Computed values

| crystal | case | theory | remark | result |
|---|---|---|---|---|
| amorphous indium gallium oxide with an atomic In:Ga ratio of 2:1 | O atom (neighbours In at 2.08 Å (which has 5 O), In at 2.11 Å (5 O), In at 2.18 Å (6 O); 2.24 Å from the defect) at an O vacancy (charge +2; the missing O was bonded to 3 In; nearest metals In at 2.2 Å, In at 2.3 Å, In at 2.5 Å, In at 3.4 Å and In at 3.4 Å) | DFT (r2SCAN) | such values missed their lab check; a learned potential made the glass | ¹⁷O C_Q 5.51 MHz; asymmetry parameter η of the electric field gradient tensor 0.29 |
| amorphous InGaZnO_x (In/Ga/Zn molar ratio 3/2/1) | O atom (bonded to 3 In and 1 Zn; 2.86 Å from the defect) at an O vacancy holding one H (charge +1; as H on metal; the missing O was bonded to 2 In, 1 Ga and 1 Zn; nearest metals In at 2.0 Å, In at 2.1 Å, Ga at 2.7 Å, Zn at 2.9 Å and Zn at 3.0 Å) | LAK on r2SCAN geometries | such values missed their lab check; a learned potential made the glass; the sign means little, as η is near 1 | ¹⁷O C_Q 2.78 MHz |